Simulation summary

At the DFT-r2SCAN level, BaFe2TeO6 in Cmc21 shows a magnetic moment of 0.00 Bohr magnetons per atom.
According to r2SCAN+rVV10, Mn2Au3Sb3 in P1 has a magnetic moment of 0.00 Bohr magnetons per atom.